Simulation summary

InPS2Se2 [P1] / DFT (PBEsol) / softest optical mode frequency at q = 0 (negative if unstable) 60.21 cm^-1 / mean electronic dielectric constant ε∞ 7.000 / polarization-averaged long-wavelength refractive index 2.646